First-principles data

hybrid DFT (HSE06) run on Mg2Fe2Tc2O9 (P-3c1) finished: largest site-resolved magnetic moment = 3.93 Bohr magnetons, μ_0M_s = 0.00 T
r2SCAN+rVV10 run on CrRuTe3 (P-6m2) (remark: the magnetic order is undecided) finished: largest site-resolved magnetic moment = 3.23 Bohr magnetons, μ_0M_s = 0.30 T, Fermi-level spin polarization magnitude = 11 %, energy gain of the FM state over the most stable alternative spin configuration = 0.0 meV per magnetic atom
DFT (r2SCAN) run on Co7Pd2B (Cmcm) finished: largest site-resolved magnetic moment = 2.06 Bohr magnetons, μ_0M_s = 1.36 T, Fermi-level spin polarization magnitude = 39 %, energy gain of the FM state over the most stable alternative spin configuration = 36 meV per magnetic atom
DFT (r2SCAN) run on MnTcO4 (I4_1md) finished: largest site-resolved magnetic moment = 2.48 Bohr magnetons, μ_0M_s = 0.00 T, Fermi-level spin polarization magnitude = 0.00 %
DFT (r2SCAN) run on Al2RuO6 (P-31m) finished: largest site-resolved magnetic moment = 1.17 Bohr magnetons, μ_0M_s = 0.28 T, Fermi-level spin polarization magnitude = 100 %, energy gain of the FM state over the most stable alternative spin configuration = 21 meV per magnetic atom
DFT (r2SCAN) run on ScZr3Cr8Al6C6 (Cm) finished: largest site-resolved magnetic moment = 1.37 Bohr magnetons, μ_0M_s = 0.00 T, Fermi-level spin polarization magnitude = 5 %, energy gain of the FM state over the most stable alternative spin configuration = -53 meV per magnetic atom
DFT (r2SCAN) run on Cu2IrO5 (P-1) finished: largest site-resolved magnetic moment = 0.58 Bohr magnetons, μ_0M_s = 0.00 T, Fermi-level spin polarization magnitude = 0.00 %
DFT (r2SCAN) run on K2ReCl2F4 (Cmc21) finished: largest site-resolved magnetic moment = 1.43 Bohr magnetons, μ_0M_s = 0.00 T, energy gain of the FM state over the most stable alternative spin configuration = -1 meV per magnetic atom
r2SCAN+U+rVV10 run on W2MoO7 (P1) finished: largest site-resolved magnetic moment = 1.68 Bohr magnetons, μ_0M_s = 0.00 T, energy gain of the FM state over the most stable alternative spin configuration = -11 meV per magnetic atom
DFT (r2SCAN) run on Hf3V2O8 (P2/m) finished: largest site-resolved magnetic moment = 1.94 Bohr magnetons, μ_0M_s = 0.00 T, Fermi-level spin polarization magnitude = 100 %, energy gain of the FM state over the most stable alternative spin configuration = -362.9 meV per magnetic atom
r2SCAN+U+rVV10 run on MnF3 (I4_1/a) finished: largest site-resolved magnetic moment = 3.30 Bohr magnetons, μ_0M_s = 0.67 T, energy gain of the FM state over the most stable alternative spin configuration = 13 meV per magnetic atom [experiment: MnF3 (monoclinic, C2/c): ordered moment = 4 μB (for Mn, 4.2 K)]
r2SCAN+rVV10 run on Co3TiS5 (P-3m1) (remark: the magnetic order is undecided) finished: largest site-resolved magnetic moment = 2.04 Bohr magnetons, μ_0M_s = 0.00 T, Fermi-level spin polarization magnitude = 0.00 %, energy gain of the FM state over the most stable alternative spin configuration = -52 meV per magnetic atom
DFT (r2SCAN) run on VMo2Cr (Pmna) finished: largest site-resolved magnetic moment = 1.66 Bohr magnetons, μ_0M_s = 0.00 T, Fermi-level spin polarization magnitude = 0.00 %, energy gain of the FM state over the most stable alternative spin configuration = -68 meV per magnetic atom
r2SCAN+rVV10 run on CuTaWO7 (P2_1/c) finished: largest site-resolved magnetic moment = 0.96 Bohr magnetons, μ_0M_s = 0.00 T, energy gain of the FM state over the most stable alternative spin configuration = -66 meV per magnetic atom
r2SCAN+rVV10 run on Co3Al2 (I4/mmm) finished: largest site-resolved magnetic moment = 1.71 Bohr magnetons, μ_0M_s = 0.58 T, Fermi-level spin polarization magnitude = 56 %, energy gain of the FM state over the most stable alternative spin configuration = 23 meV per magnetic atom
DFT (r2SCAN) run on CuNiF7 (P-1) finished: largest site-resolved magnetic moment = 1.14 Bohr magnetons, μ_0M_s = 0.00 T, energy gain of the FM state over the most stable alternative spin configuration = -10.2 meV per magnetic atom